Simulation summary

According to r²SCAN+U, monoclinic HfVO4 (C2/m) (remark: the magnetic order is undecided) has a total magnetic moment per atom of 0.17 Bohr magnetons per atom. At the r²SCAN, harmonic level, rhombohedral Sc3N2 (R-3m) shows a lowest optical phonon frequency ω_opt(Γ) in r2SCAN (< 0 if imaginary) of 143 cm⁻¹, a highest optical phonon frequency at the Gamma point calculated with r2SCAN without LO/TO splitting of 526 cm⁻¹, a lowest r2SCAN vibrational frequency among modes that double the unit cell (negative for an imaginary mode) of 33 cm⁻¹, a most negative vibrational frequency with the r2SCAN meta-GGA (0 if all frequencies are real) of 0 cm⁻¹, a r²SCAN maximum phonon frequency ω_max of 557 cm⁻¹ and a ⟨ω_ph⟩ (r2SCAN) of 338 cm⁻¹. At the a calculation of effective masses (r²SCAN on HSE06's structure, without spin-orbit coupling) level, orthorhombic Mg2InAsN4 (Pmn21) shows a VB1–VB2 splitting at the VBM of 0.29 eV. At the r²SCAN+rVV10 level, hexagonal LaAg3Sn2 (P6/mmm) shows a computed band gap of 0.00 eV. At the DFT-HSE06 level, monoclinic Sb3AsTe6 (P21/m) shows a computed minimum vertical gap between the valence and conduction bands of 0.47 eV and a computed E_g^SOC of 0.28 eV. According to DFT-r2SCAN, tetragonal ZrTiMo (P4/nmm) (face: (1 1 0)) has a (110) surface energy (lowest-energy termination) of 1.69 J m⁻². At the DFT-r2SCAN level, a (100) slab of cubic ThMg16Al12 (I-43m) shows a surface energy σ of 0.79 J m⁻². According to DFT-r2SCAN, monoclinic SrMg11Pd (C2/m) has a V/N of 23.3 A^3/atom.